PBE+D3 predicts that zinc at the aluminum position in AlCu (R-3m) (1 of 16 replaced) (remark: doubtful: it includes the strain energy of another functional's geometry) has a substitution energy of 0.17 eV.
RPBE+D3 gives Li4Mg2AuGa(11-20) (R3m) (6.9 Å thick) (remark: doubtful: it includes the strain energy of another functional's geometry) a surface energy of 1.12 J/m2.
GGA-PBE gives NiAs-type ZrTe (P63/mmc) a density of states within about 0.4 eV of the Fermi level of 0.445 states/eV per atom.
r²SCAN predicts that titanium at the scandium position (site 2 of 4) in Y2Sc5InN8 (C222) (10% Ti substitution) has a lattice constant a of 6.546 Å, a lattice constant b of 9.179 Å, a lattice constant c of 6.552 Å, a mean distance from the doped site to its 6 nearest neighbours of 2.202 Å and a change in volume per atom of -1.292 %.
PET-MAD-S 1.6 (machine-learned potential) predicts that Cl substituting for Te in 1T-ZrTe2 (P-3m1) (1 in 18) (remark: doubtful: it includes the strain energy of another functional's geometry) has a substitution energy of -1.45 eV.
PBE+D3(BJ) predicts that a neutral tellurium monovacancy (site 3 of 3) in BiSb3Se3Te3 (P1) (vs. pure elements, 30 atoms/cell) has a formation energy of 1.60 eV.
DFT-LDA gives a neutral scandium-on-gallium antisite defect (site 1 of 2) in ScGa2Al3N6 (Cm) (vs. pure elements, 36 atoms/cell) (remark: doubtful: it includes the strain energy of another functional's geometry) a formation energy of -2.30 eV.
GGA-PBEsol gives a neutral oxygen interstitial in tetragonal CsAuCl3 perovskite (30-atom supercell) a calculated widest gap near the Fermi level of 1.040 eV and a calculated gap between filled and empty levels of 0.322 eV.